Simulation summary

[harmonic transition-state theory on optB88-vdW//rev-vdW-DF2] cyclo[CCCH2CH2CCH(O)CH2CH2](ads) + O(ads) → cyclo[CCCH2CH2CH(O)CCH2CH](ads) + OH(ads) on Ir(100) (remark: the same calculation in rev-vdW-DF2 missed its lab check on barriers): log10 of the forward rate constant in s⁻¹ (200 °C, per site at unit coverages) = -4.0, log10 of the forward rate constant in s⁻¹ (300 °C, per site at unit coverages) = -1.0, log10 of the forward rate constant in s⁻¹ (400 °C, per site at unit coverages) = 1.1, log10 of the backward rate constant in s⁻¹ (300 °C, per site at unit coverages) = -3.2
[DFT-HSE06] 4H-SiC, S atom occupying a C lattice site neighboring a Mg atom occupying a Si lattice site, 4H polytype, charge +1, spin 1/2, on the quasi-cubic site of C and the quasi-cubic site of Si, about C1 symmetry, nucleus: Mg with 4 C at 2.02 to 2.57 Å and 1 S at 2.36 Å, part of the defect, 2.1 Å from the atom with the most spin (remark: rough, as it's sensitive to the k-mesh; the isotropic part lacks core polarization): principal ²⁵Mg hyperfine value (smallest in size) = -0.67 MHz, principal ²⁵Mg hyperfine value (middle in size) = 10.9 MHz, principal ²⁵Mg hyperfine value (largest in size) = 11.0 MHz
[DFT-r2SCAN] GaAs, Be atom occupying a Ga lattice site neighboring an As-on-Ga antisite, charge +1, Cs symmetry, local vibrational mode: the 2nd highest of 3: harmonic wavenumber = 478 cm-1, harmonic wavenumber (64-site cell, one k-point) = 481 cm-1
[DFT-HSE06] bixbyite Y2O3, Fe atom occupying an Y lattice site, charge +1, spin 2, on the Y site with 6 O at a mean 2.28 Å, about Ci symmetry, nucleus: O with 1 Fe at 2.24 Å and 3 Y at 2.24 to 2.29 Å, 2.24 Å from the atom with the most spin, mean of 2 alike: isotropic ¹⁷O hyperfine coupling a = -12.0 MHz, axial ¹⁷O hyperfine coupling b (A∥ = a + 2b) = -4.28 MHz, quadrupole coupling eQVzz/h of ¹⁷O = -2.69 MHz, field-gradient asymmetry η = 0.06, net spin on the atom (in its Voronoi cell) = 0.112 electrons, net s spin on the atom (in its PAW sphere) = 0.006 electrons
[PBEsol ΔSCF on HSE06 geometries] SiO2 on Si0.75Ge0.25(110) pseudomorphic to Si, O atom (bonded to 2 Si at 1.61 to 1.65 Å with an angle of 138°; 3.3 Å from the defect's centre; 0.4 Å into the amorphous SiO2 from the interface) at a Si dangling bond (backed by three Si, a centre of the Pb family) (charge 0; spin moment 1 μB; 1.0 Å into the Si0.75Ge0.25 from the interface) in a stack (remark: atoms' shifts narrowly missed their lab check; one small model of the interface; the mean of any spin-split line): core-level O 1s binding-energy shift (relative to the mean line inside the amorphous SiO2 without the defect) = -1.02 eV
[HSE06 on r2SCAN geometries] amorphous GaZnO_x (Ga/Zn = 1/2), O atom (bonded to 2 Ga and 1 Zn; 3.06 Å from the defect) at an O vacancy (charge 0; the missing O was bonded to 1 Ga and 3 Zn; nearest metals Zn at 1.5 Å, Ga at 1.7 Å, Zn at 2.2 Å, Zn at 2.2 Å and Zn at 3.3 Å) (remark: such values missed their lab check; a learned potential made the glass): quadrupole coupling C_Q of ¹⁷O = 4.14 MHz
[r2SCAN on r2SCAN+rVV10 geometries] pristine copper (111) substrate, C atom (in C4H10AlO; bonded to 3 H and C; one of 2 alike) of the adsorbed product of the step AlMe2(OiPr) → AlMe(OiPr)* + Me*, areal coverage of 1.14 per square nanometer (remark: the product may have lower forms): Bader charge of C (ground state) = -0.02 e, Bader charge of C (with the core hole, counting its charge) = -1.13 e, adsorbate's gain of Bader electrons with the core hole (which overstates the charge transfer) = 0.47, range of the initial-state C 1s shifts over the like atoms (highest less lowest) = 0.07 eV
[DFT-HSE06] O vacancy near the amorphous HfO2/amorphous Al2O3 interface, 1.9 Å from interface 1 in a-HfO2, coordinated by 3 Hf (remark: one site in one model): net spin moment (charge state -2) = 0.00 μB, shortest distance across the vacancy, Hf-Hf (charge state -2) = 3.31 Å
[RPBE] As substituted at Si sites of the B20 CoSi(001)/Ti(0001) coincidence interface, area per solute 1.15 nm², surface cell ratio 6:15, relative rotation 0°, residual Ti strain 3.4% / -0.5% (remark: not checked against measurements; an idealized interface, with no sites tried inside the Ti; the partner has distorted; a lower structure may exist; a lower, rearranged form isn't counted; the interface was relaxed in a higher electronic state): segregation energy from a substitutional site in bulk CoSi (negative if bound) (most stable site) = -0.89 eV
[LAK on r2SCAN geometries] a-In–Ga–Zn–O with cation ratio In:Ga:Zn = 1:3:6, O atom (bonded to 2 Ga and 1 Zn; 2.77 Å from the defect) at an O vacancy holding one H (charge -1; as H on metal; the missing O was bonded to 4 Zn; nearest metals Zn at 1.6 Å, Zn at 1.8 Å, Zn at 1.8 Å, Zn at 2.3 Å and Zn at 3.1 Å) (remark: such values missed their lab check; a learned potential made the glass; metals trap two of the electrons, and in HSE06 such forms are almost never as stable as charge +1): quadrupole coupling C_Q of ¹⁷O = 5.03 MHz
[ωB97M-V/SMD//B3LYP-D4 with 12 explicit outer waters] [Zr(C6H5O7)(OH)2(H2O)2]- in aqueous media, capped octahedral, singlet, ligand bound by 1 alcohol O and 2 carboxyl O, protonated at carboxyl O; ligand, in any protonation state: citrate: total intrinsic atomic orbital charge on the outer waters = -0.22 e
[B3LYP-D4/C-PCM] aqueous Si–C bond cleavage by H2O, assisted by NH3, in the low-k organosilicate model cluster Si(OSiH3)(OH)2-CH3, 3 added explicit waters, c(etchant) = 1 mol/L, along the associative path (remark: this method missed its lab check): Gibbs energy rise at 25 °C (between the two points that set ωB97M-V's barrier) = 173.3 kJ/mol